With HSE06 ΔSCF on r2SCAN+rVV10 geometries, we obtain for an N atom (bonded to 3 C, and to Ge of the surface) of intact adsorbed NMe3 on clean (100) surface of germanium with p(2×2) ordering of buckled dimers (surface concentration Γ = 0.78 nm⁻²) (remark: not checked against measurements) a core-level N 1s binding-energy shift (relative to N bonded to 3 C in gaseous NMe3) of 0.85 eV. With HSE06 ΔSCF on r2SCAN+rVV10 geometries, we obtain for an N atom (in C10H24N3W; bonded to 2 C and W) of the adsorbed product of the step O-H* + W(NtBu)2(NMe2)2 → O-W(NtBu)2(NMe2)* + HNMe2 on (0001)-oriented α-Al2O3 with its surface hydroxylated to 15.3 bridging OH per nm² (surface concentration Γ = 0.73 nm⁻²) (remark: not checked against measurements; the product may have lower forms) a N 1s core-electron binding-energy shift compared with N bonded to 2 C and W in isolated gas-phase W(NtBu)2(NMe2)2 of -1.73 eV. Calculations on an N atom (in a molecule with no bond to the surface; bonded to 2 C and Si; one of 2 alike) of intact adsorbed SiMe2(NMe2)2 on Ru(0001) with 1 ML of H in fcc sites (surface concentration Γ = 0.99 nm⁻²) with RPBE ΔSCF on r2SCAN+rVV10 geometries (remark: not checked against measurements; at best metastable, as a reacted form is lower; the hole is probably overscreened in this small cell) yield an EB(N 1s) + Φ(adsorbate-free surface) − EB(N 1s, N bonded to 2 C and Si in SiMe2(NMe2)2 gas) of -0.58 eV. With PBEsol ΔSCF on r2SCAN+rVV10 geometries, we obtain for an N atom (bonded to H, C and Si, and to Mg of the surface; one of 2 alike) of intact adsorbed SiH2(NHtBu)2 on clean (100)-oriented MgO surface (surface concentration Γ = 0.71 nm⁻²) (remark: not checked against measurements) a core-level N 1s binding-energy shift (relative to N bonded to H, C and Si in gaseous SiH2(NHtBu)2) of -0.91 eV. With r2SCAN ΔSCF on r2SCAN+rVV10 geometries, we obtain for an N atom (in C8H21N3Ta; bonded to 2 C and Ta) of the adsorbed product of the step N-Ta(NtBu)(NEt2)2* + NH3 → N-Ta(NtBu)(NH2)(NEt2)* + HNEt2 (earlier: Ta(NtBu)(NEt2)3 binds at N-H and loses NEt2 as HNEt2) on β-Si3N4(0001) slab terminated by 6.0 NH2 and 6.0 NH per square nanometer of surface (surface concentration Γ = 0.67 nm⁻²) (remark: not checked against measurements; the product may have lower forms) a N 1s core-electron binding-energy shift compared with N bonded to 2 C and Ta in isolated gas-phase Ta(NtBu)(NEt2)3 of -0.65 eV, an initial-state part of the N 1s shift (relative to N bonded to 2 C and Ta in gaseous Ta(NtBu)(NEt2)3) of 0.04 eV and a final-state (screening) part of the N 1s shift (relative to N bonded to 2 C and Ta in gaseous Ta(NtBu)(NEt2)3) of -0.69 eV. Calculations on an N atom (bonded to 1 H at 1.01 Å and 3 Ga at 1.95 to 1.96 Å; bonded to the added H; 6.4 Å into the GaN from the interface at the N face (000-1) of GaN) at interstitial H (charge +1; 5.4 Å into the GaN from the interface at the N face (000-1) of GaN) in a stack of GaN(0001) with an overlayer of Al2SiO5 with r2SCAN ΔSCF on HSE06 geometries (remark: atoms' shifts narrowly missed their lab check; one small model of the interface) yield a N 1s core-level shift relative to the same atom in the defect-free structure of 1.26 eV. Calculations on an N atom (in H3N2; bonded to 2 H and N; accepting an H bond from O, donating an H bond to O) of the adsorbed product of the step OH* + N2H4 → NHNH2* + H2O on hydroxylated β-Ga2O3(010), with 5.8 terminal OH and 5.8 bridging OH per nm² (coverage 0.73 per nm²) with HSE06 ΔSCF on r2SCAN+rVV10 geometries (remark: not checked against measurements; the product may have lower forms) yield a N 1s binding energy shift relative to N bonded to 2 H and N in gas-phase N2H4 of -1.23 eV. Calculations on an N atom (bonded to 1 N at 1.51 Å and 2 Si at 1.72 to 1.82 Å; 2.6 Å from the defect's centre; 3.5 Å into the amorphous Si3N4 from the interface) at interstitial O (charge 0; 2.4 Å into the amorphous Si3N4 from the interface) in a stack of Si3N4 with an overlayer of SiO2 with PBEsol ΔSCF on HSE06 geometries (remark: atoms' shifts narrowly missed their lab check; one small model of the interface; atoms move off their sites) yield a N 1s core-level shift relative to the same atom in the defect-free structure of 0.86 eV, a N 1s initial-state shift referenced to the same atom without the defect of 0.63 eV and a final-state contribution to the N 1s core-level shift relative to the same atom without the defect of 0.23 eV. Calculations on an N atom (bonded to 3 Si at 1.70 to 1.77 Å; 5.2 Å from the defect's centre; 4.0 Å into the amorphous Si3N4 from the interface at the metal face (0001) of Al0.25Ga0.75N) at an N vacancy (charge -1; 1.2 Å into the amorphous Si3N4 from the interface at the metal face (0001) of Al0.25Ga0.75N) in a stack of Si3N4/Al0.25Ga0.75N (polar faces) with HSE06 ΔSCF (remark: atoms' shifts narrowly missed their lab check; one small model of the interface) yield a N 1s core-level shift relative to the same atom in the defect-free structure of -0.32 eV. With r2SCAN ΔSCF on r2SCAN+rVV10 geometries, we obtain for an N atom (bonded to H, N and C) of intact adsorbed benzotriazole on pristine (-111) facet of m-HfO2 (surface concentration Γ = 0.76 nm⁻²) (remark: not checked against measurements; at best metastable, as a reacted form is lower) a core-level N 1s binding-energy shift (relative to N bonded to H, C and N in gaseous benzotriazole) of 0.79 eV, an initial-state part of the N 1s shift (relative to N bonded to H, C and N in gaseous benzotriazole) of 2.05 eV and a final-state (screening) part of the N 1s shift (relative to N bonded to H, C and N in gaseous benzotriazole) of -1.26 eV. With r2SCAN ΔSCF on r2SCAN+rVV10 geometries, we obtain for an N atom (in C4H12NOSi; bonded to H, C and Si; accepting an H bond from O, donating an H bond to O) of the adsorbed product of the step O-SiH2(NHtBu)* + OH → O-SiH(NHtBu)(OH)* + H (earlier: SiH2(NHtBu)2 binds at O-H and loses NHtBu as tBuNH2) on (101) surface of α-cristobalite SiO2 with a single-silanol density of 4.9 nm⁻² (surface concentration Γ = 0.61 nm⁻²) (remark: not checked against measurements; the product may have lower forms) a core-level N 1s binding-energy shift (relative to N bonded to H, C and Si in gaseous SiH2(NHtBu)2) of 0.45 eV, an initial-state part of the N 1s shift (relative to N bonded to H, C and Si in gaseous SiH2(NHtBu)2) of 1.12 eV and a final-state (screening) part of the N 1s shift (relative to N bonded to H, C and Si in gaseous SiH2(NHtBu)2) of -0.67 eV. Calculations on an N atom (in C9H24N3Zr; bonded to 2 C and Zr; one of 2 alike) of the adsorbed product of the step O-H* + Zr(NEtMe)4 → O-Zr(NEtMe)3* + HNEtMe on hydroxylated (001) surface of monoclinic ZrO2 with 7.5 bridging OH groups per nm² (surface concentration Γ = 0.93 nm⁻²) with r2SCAN ΔSCF on r2SCAN+rVV10 geometries (remark: not checked against measurements; the product may have lower forms) yield a N 1s binding energy shift relative to N bonded to 2 C and Zr in gas-phase TEMAZ of -0.36 eV, an initial-state part of the N 1s shift (relative to N bonded to 2 C and Zr in gaseous Zr(NEtMe)4) of 0.52 eV and a final-state (screening) part of the N 1s shift (relative to N bonded to 2 C and Zr in gaseous Zr(NEtMe)4) of -0.88 eV. Calculations on an N atom (bonded to 3 C and Al) of intact adsorbed AlH3(NMe3) on bare Mo(110) slab (surface concentration Γ = 0.89 nm⁻²) with r2SCAN ΔSCF on r2SCAN+rVV10 geometries (remark: not checked against measurements; at best metastable, as a reacted form is lower; the hole is probably overscreened in this small cell) yield a core-level N 1s binding-energy shift (relative to N bonded to 3 C and Al in gaseous AlH3(NMe3), after adding the adsorbate-free surface's work function) of 0.18 eV and a final-state (screening) part of the N 1s shift (relative to N bonded to 3 C and Al in gaseous AlH3(NMe3), after adding the adsorbate-free surface's work function) of -1.65 eV. With r2SCAN ΔSCF on r2SCAN+rVV10 geometries, we obtain for an N atom (bonded to H and 2 Si, and to La of the surface) of intact adsorbed SiMe3(NHSiMe3) on bare hexagonal La2O3(0001) (coverage 0.83 per nm²) (remark: not checked against measurements; a little less sure, as it converged slowly) a N 1s core-electron binding-energy shift relative to N with H and 2 Si neighbours in gas-phase SiMe3(NHSiMe3) of -0.38 eV and a final-state (screening) part of the N 1s shift (relative to N bonded to H and 2 Si in gaseous SiMe3(NHSiMe3)) of -1.12 eV. Calculations on an N atom (in C8H20N2Si; bonded to H, C and Si) of reacted SiH2(NHtBu)2 (split into C8H20N2Si (on Ir) and 2 × H (on Ir)) on bare Ir(111) slab (surface concentration Γ = 0.63 nm⁻²) with RPBE ΔSCF on r2SCAN+rVV10 geometries (remark: not checked against measurements; other products may be lower) yield a core-level N 1s binding-energy shift (relative to N bonded to H, C and Si in gaseous SiH2(NHtBu)2, after adding the adsorbate-free surface's work function) of -0.40 eV. With PBEsol ΔSCF on HSE06 geometries, we obtain for an N atom (bonded to 3 Si at 1.72 to 1.73 Å; 4.5 Å from the defect's centre; 1.0 Å into the amorphous SiO2 from the interface at the Si face (0001) of 4H-SiC) at an O vacancy (charge 0; 3.9 Å into the amorphous SiO2 from the interface at the Si face (0001) of 4H-SiC) in a stack of nitrided SiO2 on the polar faces of 4H-SiC (remark: atoms' shifts narrowly missed their lab check; one small model of the interface) a N 1s core-level shift relative to the same atom in the defect-free structure of -0.02 eV, a N 1s initial-state shift referenced to the same atom without the defect of -0.01 eV and a final-state contribution to the N 1s core-level shift relative to the same atom without the defect of -0.01 eV.